At the GGA-PBE level, Sn₄SiC₄Ge [I4̄] (remark: doubtful) shows an effective mass of electrons of 0.08 mₑ.
According to HSE06@PBE, the (11-20) surface of wurtzite AlP [P63mc] (11.6 Å film) has a computed smallest direct gap of 2.557 eV. When bulk AlP (zincblende, F-43m) is measured, the smallest direct gap is 3.63 eV (4 K, optical).
At the r²SCAN level, the (100) facet of AgCuIn₄ [I422] (t_film = 10.2 Å) shows an electronic DOS in a window of about ±0.2 eV centered on the Fermi energy of 0.415 states/eV per atom.
At the SevenNet-l3i5 (machine-learned potential) level, the (112̄0) facet of Na₃LiS₄ [P6̄m2] (t_film = 10.8 Å) shows a surface energy γ of 0.30 J m⁻².
According to GGA-PBE, B_C (site 2 of 2) in V₄AlC₃ MAX phase (16.7% B-doped) has a cell length a of 2.927 Å, a c of 22.87 Å, a mean dopant–neighbour distance over the 6 closest atoms of 2.129 Å and an atomic volume change ΔΩ/Ω0 of 0.888 %.
According to r²SCAN, the (112̄0) facet of Zr₃NbC₄ [R3̄m] (t_film = 8.2 Å) has a vacuum work function of 3.38 eV.
According to WC, Ga_Ge (4-fold site) in LaRhGe₃ [I4mm] (site fraction 1/15) (remark: doubtful: it includes the strain energy of another functional's geometry) has a substitution energy of -0.04 eV.
According to GGA-PBEsol, Cd₄SeS₂Te [Pmm2] (remark: doubtful) has a directionally averaged hole effective mass (harmonic mean) of 0.177 mₑ.